compound & symmetry & case & functional & remark & result \\
\hline
Al$_{2}$Cu & I4/mcm & copper-site niobium & RPBE + defect scattering theory & not checked against measurements & direction-averaged residual resistivity per atomic percent in the dilute limit 18.4 μΩ cm per at.% \\
Ag & Fm$\bar{3}$m & substitutional palladium dopant & RPBE + defect scattering theory & - & specific residual resistivity (dilute limit) 0.416 μΩ cm per at.% \\
NiSi & Pnma & silicon-site tin & r²SCAN + defect scattering theory & not checked against measurements & direction-averaged residual resistivity per atomic percent in the dilute limit 1.77 μΩ cm per at.%; a-axis residual resistivity per atomic percent in the dilute limit 1.72 μΩ cm per at.%; b-axis residual resistivity per atomic percent in the dilute limit 1.94 μΩ cm per at.%; Δρ$_{0}$,c per at.% in the dilute limit 1.64 μΩ cm per at.% \\
Os2Al3 & I4/mmm & interstitial Os & r²SCAN + defect scattering theory & not checked against measurements; spin-orbit coupling would change it; another form has nearly the same energy & direction-averaged residual resistivity per atomic percent in the dilute limit 99.1 μΩ cm per at.%; a-axis residual resistivity per atomic percent in the dilute limit 52.2 μΩ cm per at.%; Δρ$_{0}$,c per at.% in the dilute limit 193 μΩ cm per at.% \\
Pd$_{2}$Si & P$\bar{6}$2m & palladium vacancy, crystallographic position 3f, occupied by Pd in the ideal crystal & PBEsol + defect scattering theory & not checked against measurements; the crystal distorts easily, so it may depend on the cell; may depend on the cell's size & direction-averaged residual resistivity per atomic percent in the dilute limit 14.8 μΩ cm per at.% \\
Si$_{2}$V & P6$_{2}$22 & off-center Cl on V's site & RPBE + defect scattering theory & not checked against measurements; only the initial slope, as a whole at.% may add far less & direction-averaged residual resistivity per atomic percent in the dilute limit 71.4 μΩ cm per at.% \\
Ni$_{2}$Si & Pnma & silicon antisite on the nickel site, Ni site, Wyckoff 4c, nearest neighbor Si, d$_{NN}$ = 2.29 Å & r²SCAN + defect scattering theory & not checked against measurements & direction-averaged residual resistivity per atomic percent in the dilute limit 20.5 μΩ cm per at.%; a-axis residual resistivity per atomic percent in the dilute limit 16.8 μΩ cm per at.%; b-axis residual resistivity per atomic percent in the dilute limit 21.7 μΩ cm per at.%; Δρ$_{0}$,c per at.% in the dilute limit 23.1 μΩ cm per at.% \\
RhSi & Pnma & silicon-site titanium & r²SCAN + defect scattering theory & not checked against measurements; only the initial slope, as a whole at.% may add far less & direction-averaged residual resistivity per atomic percent in the dilute limit 75.1 μΩ cm per at.%; a-axis residual resistivity per atomic percent in the dilute limit 171 μΩ cm per at.%; b-axis residual resistivity per atomic percent in the dilute limit 14.1 μΩ cm per at.%; Δρ$_{0}$,c per at.% in the dilute limit 40.5 μΩ cm per at.% \\
Cu & Fm-3m & Ir on Cu's site & PBEsol + defect scattering theory & - & specific residual resistivity (dilute limit) 5.37 μΩ cm per at.% \\
ZrSi2 & Cmcm & interstitial Cl & PBEsol + defect scattering theory & not checked against measurements; a host atom left its site as it relaxed; another form has nearly the same energy & direction-averaged residual resistivity per atomic percent in the dilute limit 60.3 μΩ cm per at.% \\
CoSi & P2$_{1}$3 & silicon-site copper & r²SCAN + defect scattering theory & not checked against measurements; only the initial slope, as a whole at.% may add far less; may not be converged with the cell's size; its electronic state is unsure & specific residual resistivity (dilute limit) 395 μΩ cm per at.% \\
AlCu & C2/m & copper-site silicon, Cu site, Wyckoff position 4i, nearest neighbor Al at 2.38 Å, β = 125° & PBEsol + defect scattering theory & not checked against measurements & direction-averaged residual resistivity per atomic percent in the dilute limit 7.15 μΩ cm per at.% \\
Si$_{3}$W$_{5}$ & I4/mcm & off-center C on W's site, W site, Wyckoff 4b & PBEsol + defect scattering theory & not checked against measurements; may not be converged with the cell's size; spin-orbit coupling would change it & direction-averaged residual resistivity per atomic percent in the dilute limit 45.0 μΩ cm per at.% \\
Al$_{3}$Cu$_{2}$ & P$\bar{3}$m1 & interstitial copper & RPBE + defect scattering theory & not checked against measurements & direction-averaged residual resistivity per atomic percent in the dilute limit 3.39 μΩ cm per at.% \\
W & Im-3m & Pd on W's site & r²SCAN + defect scattering theory & - & specific residual resistivity (dilute limit) 9.49 μΩ cm per at.% \\
Ta & Im-3m & Zn on Ta's site & RPBE + defect scattering theory & - & specific residual resistivity (dilute limit) 5.11 μΩ cm per at.% \\